| crystal | symmetry | case | functional | remark | result |
|---|---|---|---|---|---|
| wurtzite aluminium nitride | - | tantalum substitutional on aluminum | DFT (r2SCAN) | - | nearest-neighbour distance dNN of Ta (neighbour: N), charge +1 1.97 angstrom; tantalum displacement from the lattice site in the +1 charge state 0.18 angstrom; nearest-neighbour distance dNN of Ta (neighbour: N), charge 0 2.06 angstrom; tantalum displacement from the lattice site in the 0 charge state 0.31 angstrom; nearest-neighbour distance dNN of Ta (neighbour: N), charge -1 2.08 angstrom; tantalum displacement from the lattice site in the -1 charge state 0.27 angstrom |
| ordered Ga0.125Al0.875N | Cm | tantalum substitutional on gallium, an ordered alloy | hybrid DFT (HSE06) | - | nearest-neighbour distance dNN of Ta (neighbour: N), charge +2 1.93 angstrom; tantalum displacement from the lattice site in the +2 charge state 0.05 angstrom; nearest-neighbour distance dNN of Ta (neighbour: N), charge +1 1.96 angstrom; tantalum displacement from the lattice site in the +1 charge state 0.17 angstrom; nearest-neighbour distance dNN of Ta (neighbour: N), charge 0 2.04 angstrom; tantalum displacement from the lattice site in the 0 charge state 0.30 angstrom |
| c-boron nitride | - | tantalum interstitial defect | hybrid DFT (HSE06) | - | nearest-neighbour distance dNN of Ta (neighbour: N), charge +3 1.83 angstrom; nearest-neighbour distance dNN of Ta (neighbour: B), charge -1 1.91 angstrom |
| ordered In0.125Al0.875N | Cm | tantalum interstitial defect, an ordered alloy | DFT (r2SCAN) | this charge state isn't settled | nearest-neighbour distance dNN of Ta (neighbour: N), charge +5 1.98 angstrom; nearest-neighbour distance dNN of Ta (neighbour: N), charge +4 1.91 angstrom; nearest-neighbour distance dNN of Ta (neighbour: N), charge +3 2.06 angstrom; nearest-neighbour distance dNN of Ta (neighbour: N), charge +2 2.08 angstrom; nearest-neighbour distance dNN of Ta (neighbour: N), charge +1 2.04 angstrom; nearest-neighbour distance dNN of Ta (neighbour: N), charge 0 2.07 angstrom |
| alpha-Si3N4 | P31c | Ta on Si's site, on the 6c site with 4 N neighbours at a mean 1.74 Å | hybrid DFT (HSE06) | - | nearest-neighbour distance dNN of Ta (neighbour: N), charge +1 1.91 angstrom; tantalum displacement from the lattice site in the +1 charge state 0.11 angstrom; nearest-neighbour distance dNN of Ta (neighbour: N), charge 0 1.94 angstrom; tantalum displacement from the lattice site in the 0 charge state 0.16 angstrom; nearest-neighbour distance dNN of Ta (neighbour: N), charge -1 1.98 angstrom; tantalum displacement from the lattice site in the -1 charge state 0.31 angstrom |
| Al7BN8 | Cm | tantalum substitutional on aluminum, an ordered alloy, on the 4b site with 4 N neighbours at a mean 1.90 Å | hybrid DFT (HSE06) | - | nearest-neighbour distance dNN of Ta (neighbour: N), charge -1 2.01 angstrom; tantalum displacement from the lattice site in the -1 charge state 0.30 angstrom; nearest-neighbour distance dNN of Ta (neighbour: N), charge -3 2.02 angstrom; tantalum displacement from the lattice site in the -3 charge state 0.31 angstrom |